First-principles data

| formula | case | functional | remark | solution energy (taking up corundum and H2O and giving off monoclinic HfO2) [eV per Al] |
|---|---|---|---|---|
| slab model of the orthorhombic Pca21 HfO₂ (001) surface (free-standing, 6 cation layers) | polar axis c, 1×2 cell, with 2 × (OH⁻ added on the positive face and H⁺ added on the negative face), doped with 1 Al for Hf and 1 interstitial H per 52 Å² cell, dopants in the outermost cation layer at the polarization's negative face | PBEsol on r²SCAN+rVV10 geometries | not checked against measurements | -0.931 |